Computed values

| Formula | System | Functional | Remark | Result |
|---|---|---|---|---|
| amorphous SiO2 surface with an OH density of 4.1 nm⁻² | reaction Ru(chd)(CO)3 → Ru(chd)(CO)2* + CO (Ru(chd)(CO)3 = tricarbonyl(1,3-cyclohexadiene)ruthenium) at a full inhibitor layer of trimethoxy(propyl)silane (bound by Si(nPr)(OMe)3 + H* → SiC5H13O2* + CH4O; 2.8 per nm²), 1.45 nm² supercell, gas pressure 10 Pa | transition-state theory on r2SCAN+rVV10 | not checked against measurements; from a constrained structure, not a true saddle; one patch of a glass that a learned potential made; the final products' energy is unknown; the slab has a lower form; with estimated vibrations | log10 of the net rate per site in s⁻¹, ignoring competing reactions (150 °C) -42.9; log10 of the net rate per site in s⁻¹, ignoring competing reactions (250 °C) -34.7; log10 of the net rate per site in s⁻¹, ignoring competing reactions (350 °C) -29.2 |
| amorphous HfO2 with 6.7×10¹⁴ F atoms/cm² | ligand transfer F* + Ga(NMe2)3 → NMe2* + GaF(NMe2)2, which hands NMe2 to a top Hf atom (originally bonded to 5 F and 1 O), A = 1.19 nm² per surface cell | HSE06-D3(BJ)//r2SCAN+rVV10 | r2SCAN+rVV10 missed its lab check on barriers; a higher saddle may lie on the way; a lower path may exist; one patch of a glass that a learned potential made; the product has a lower form; the surface is metastable, as it has a lower form | overall barrier (largest rise from any state to a later one, desorption included) 2.74 eV |